DFT results

1. MgRh3In2 (space group P4/mmm): GGA-PBEsol elastic stiffness c33 238.8 GPa, elastic stiffness c44 92.30 GPa, Poisson's ratio (Voigt–Reuss–Hill average) 0.288, longitudinal acoustic velocity (polycrystalline average) 5.133 km/s, polycrystalline shear wave velocity 2.802 km/s, elastic-constant Debye temperature TD 371.6 K
2. BaAg2Bi2 (space group P-1), In_Ag (6-fold site), sublattice concentration 1/12: r²SCAN substitutional energy -0.19 eV
3. Cu2InSeS2 (space group Cc), As substituting for Se, 1 in 6: r²SCAN+rVV10 (remark: doubtful: it includes the strain energy of another functional's geometry) substitutional energy 1.10 eV
4. NaCu2H2Se2O10 (space group C2/m), neutral V_O (site 1 of 4), 34-atom supercell, referenced to the pure elements: DFT-LDA (remark: doubtful: it includes the strain energy of another functional's geometry) formation energy E_f 3.14 eV
5. Cu2SiSSe2 (space group Cmc21), Al_Si, sublattice concentration 1/6: r²SCAN substitutional energy -1.39 eV
6. NiAg2Cu4 (space group I4mm), (100) surface, film thickness 4.1 Å: HSE (remark: doubtful: the cells may differ in a second way, such as a distortion that only some of them made, so their differences needn't come from the stated change) workfunction 4.13 eV
7. RuN2 (space group Pnnm), Mo substituting for Ru, 1 in 8: r²SCAN a-axis length 4.037 Å, cell length b 4.922 Å, c-axis lattice parameter 2.734 Å, average distance from the dopant site to its 6 nearest neighbors 2.123 Å, per-atom volume change ΔV/V0 0.787 %
8. Zr2Ti2CrN5 (space group I4/mmm), (110) surface, film thickness 4.4 Å: BLYP workfunction 1.92 eV
9. Cu3Pt2Ag4 (space group Fmm2): WC DOS near EF (about ±0.4 eV) 0.363 states/eV per atom
10. discandium carbide (space group P-3m1), Ag_Sc, sublattice concentration 1/18: GGA-PBEsol substitutional energy 1.65 eV
11. Cu3Au-type MnPt3, Ti_Mn, sublattice concentration 1/8: r²SCAN (remark: doubtful) DOS near EF (about ±0.4 eV) 0.657 states/eV per atom
12. SrIn2I4 (space group C2/m), (100) surface, film thickness 12.2 Å: HSE surface energy per unit area 0.03 J/m^2
13. Sc5CNCl7 (space group P1), two dopants in close proximity: GGA-PBEsol (remark: doubtful: the reference from which the result counts may be unsound) defect pairing energy (negative when pairing is favourable) 0.240 eV
14. NbPd14Ag (space group P4/mmm), Pt_Pd (site 1 of 5), sublattice concentration 1/28: vdW-DF2 (remark: doubtful: it includes the strain energy of another functional's geometry) substitutional energy -0.04 eV
15. CaLa2InO (space group P4/mmm), neutral V_O, 30-atom host supercell: r²SCAN average outward displacement of the defect's nearest neighbors 0.013 Å, max. displacement of host atoms 0.128 Å
16. MoSi2-type Au2Al, Ag_Al, sublattice concentration 1/9: DFT-LDA (remark: doubtful: it includes the strain energy of another functional's geometry) substitutional energy 1.31 eV